Simulation summary

Calculations on AlMoW2 (P4_2/mmc, tetragonal) with DFT-r2SCAN yield a Drude plasma energy ħΩ_p of 4.55 eV, an RMS Fermi velocity of 5.50 ×10⁵ m/s, a ρ_0 × λ of 13.4 ×10⁻¹⁶ Ω m², a minimum unscreened plasma frequency of 4.28 eV, a maximum plasma frequency of 5.03 eV and a product of resistivity and electron mean free path along the most favourable axis of 11.0 ×10⁻¹⁶ Ω m².
With DFT-r2SCAN, we obtain for Hf2TiZn3 (P4/mmm) a ratio of absorption cross-section to particle volume for a small sphere suspended in water at wavelengths of 400 to 700 nm of 14 μm²/μm³ and a ratio of absorption cross-section to particle volume for a small sphere suspended in water at wavelengths of 700 to 1350 nm of 3.9 μm²/μm³.
With DFT-r2SCAN, we obtain for CoSbSe (P2_13, cubic) an elastic constant C11 of 247 GPa, an elastic constant C12 of 41.6 GPa and an elastic constant C44 of 74.5 GPa.
Calculations on cubic perovskite cesium strontium fluoride with r2SCAN with spin–orbit coupling yield a hole-band spin splitting of 0.00 meV, a valence-band spin-splitting constant of 0.00 eV Å, a SOC-induced conduction-band spin splitting of 0.00 meV and a spin-splitting strength α in the conduction band of 0.00 eV Å.
Calculations on Ga3PtSc4 (Pmm2, orthorhombic) with DFT-r2SCAN yield an interband contribution to ε_2 at 0.5 eV of 72, an interband contribution to ε_2 at 0.75 eV of 46, an interband contribution to ε_2 at 1 eV of 34, an interband contribution to ε_2 at 1.25 eV of 30, an interband contribution to ε_2 at 1.5 eV of 23 and an interband contribution to ε_2 at 2 eV of 14.
With r2SCAN+rVV10, we obtain for Sn2Cs3I9 (P-3m1, trigonal) an average Bader volume of Cs of 41.8 Å3, an average Bader volume of Sn of 20.4 Å3 and an average Bader volume of I of 49.8 Å3.
With DFT-r2SCAN, we obtain for CsHS2O7 (P-1) a hole eff. mass (a direction) of 4.8 m₀.
With DFT-r2SCAN, we obtain for Fe2Sc3Si3 (Cmcm, orthorhombic) (remark: metallic, and in good metals electrons carry most of the heat) a Pugh's ratio B/G of 1.29, a longitudinal wave velocity of 7.21 km s⁻¹, a transverse speed of sound of 4.45 km s⁻¹, a v_m of 4.91 km s⁻¹, a characteristic Debye temperature Θ of 580 K and a glass limit of κ_lat of 1.4 W/m-K.